{"formula": "MnSn₂", "sg": "I4/mcm", "case": "Y(Sn), 1 in 16", "xc": "r2SCAN", "length of lattice vector a [angstrom]": 6.785, "unit-cell parameter c [angstrom]": 5.677, "doped-site bond distance d_avg, averaged over the 15 nearest neighbours [angstrom]": 3.315, "relative change in mean atomic volume [%]": 1.466}
{"formula": "Cd4Zn2S5Se", "sg": "P3m1", "case": "Au substituting for Cd (site 1 of 4), 1 in 12", "xc": "MN12-SX", "computed highest occupied to lowest unoccupied eigenvalue gap [eV]": 0.000}
{"formula": "RbTlCdSe₂", "sg": "C2/m", "case": "As(Se) (3-fold site), 1 in 12", "xc": "r2SCAN", "remark": "doubtful", "length of lattice vector a [angstrom]": 17.82, "unit-cell parameter c [angstrom]": 9.850, "relative change in mean atomic volume [%]": -0.589}
{"formula": "Cu₄Zn₄Al (1 1 0) surface", "sg": "I4/mmm", "case": "11.0 Å film", "xc": "HSE06", "remark": "doubtful", "vacuum work function [eV]": 4.27}
{"formula": "H3CuZnO3Cl", "sg": "P21/m", "case": "neutral H vacancy (site 1 of 2), 36-atom cell, from the pure elements", "xc": "PBEsol", "defect formation energy [eV]": 1.70}
{"formula": "CsTlO₂", "sg": "R3̄m", "xc": "MACE-MPA-0+D3(BJ) (machine-learned potential)", "c44 [GPa]": 22.49, "Poisson's ratio (Voigt–Reuss–Hill average)": 0.369, "polycrystalline longitudinal elastic wave velocity vl [km s⁻¹]": 3.506, "transverse elastic wave velocity in the polycrystal [km s⁻¹]": 1.599, "ΘD (elastic) [K]": 203.0}
{"formula": "Sb₂SeTe₂", "sg": "P1̄", "case": "ultrathin sheet, 2 layers", "xc": "HISS+SOC", "ionisation energy [eV]": 5.24}
{"formula": "YPdGa₂", "sg": "Cmcm", "case": "Cd(Ga), 1 in 16", "xc": "r2SCAN", "length of lattice vector a [angstrom]": 4.412, "cell length b [angstrom]": 10.13, "unit-cell parameter c [angstrom]": 6.634, "doped-site bond distance d_avg, averaged over the 5 nearest neighbours [angstrom]": 2.747, "relative change in mean atomic volume [%]": 1.125}
{"formula": "Ca₅PdAg₄ (1 1 0) surface", "sg": "P4/mmm", "case": "7.6 Å film", "xc": "PBEsol", "E_surf [J/m^2]": 0.71}
{"formula": "In₆AlP₅Sb₂", "sg": "R3m", "xc": "LDA", "remark": "doubtful: it includes the strain energy of another functional's geometry", "heat of formation [eV atom⁻¹]": -0.16}
{"formula": "Mg₃Au₂In", "sg": "P4/mmm", "xc": "PET-MAD-S 1.6 (machine-learned potential)", "volume [Å³ per atom]": 19.2}
{"formula": "Ba₂MgAg₃Sn₄", "sg": "C222", "case": "Bi(Sn) (site 1 of 3), 1 in 12", "xc": "HSE06", "substitution energy E_sub [eV]": -0.12}